DFT results

According to HISS, V_O + H near the interface of a-SiO₂ on a-InGaZnO₄ (0.8 Å into the amorphous InGaZnO4 from interface 1) (remark: one site in one model; the passivant doesn't stay bonded at the defect; not checked against measurements) has a binding energy (positive if bound) relative to a free H atom (charge +1 before and after) of 4.03 eV.
According to HSE06 hybrid DFT, Si on Zn's site with added H near the interface of amorphous HfO2 on amorphous InGaZn4O7 (2.3 Å into the amorphous InGaZn4O7 from interface 1) (remark: one site in one model; not checked against measurements) has a binding energy (positive if bound) relative to a free H atom (Fermi level at the VBM of amorphous InGaZn4O7) of 4.88 eV, a binding energy (positive if bound) relative to a free H atom (Fermi level at mid-gap of amorphous InGaZn4O7) of 3.65 eV and a binding energy (positive if bound) relative to a free H atom (Fermi level at the CBM of amorphous InGaZn4O7) of 2.41 eV.
At the HSE06 hybrid DFT level, V_O + H near the interface of a-Al₂O₃ on a-InGaZnO₄ (5.1 Å into the amorphous Al2O3 from interface 2) (remark: one site in one model; includes a wider rearrangement of the stack; a lower structure may be missing; the passivant doesn't stay bonded at the defect; its depth differs with its charge; not checked against measurements) shows a binding energy (positive if bound) relative to a free H atom (Fermi level at the VBM of amorphous InGaZnO4) of 5.20 eV, a binding energy (positive if bound) relative to a free H atom (Fermi level at mid-gap of amorphous InGaZnO4) of 3.89 eV and a binding energy (positive if bound) relative to a free H atom (Fermi level at the CBM of amorphous InGaZnO4) of 2.58 eV.
According to HISS, V_O + H near the interface of a-HfO₂ on a-InGa₃Zn₂O₈ (0.7 Å into the amorphous InGa3Zn2O8 from interface 1) (remark: one site in one model; a nearby site is lower; a lower state of another sort isn't counted; a lower structure may be missing; the passivant doesn't stay bonded at the defect; not checked against measurements) has a binding energy (positive if bound) relative to a free H atom (charge +2 before and after) of 1.46 eV.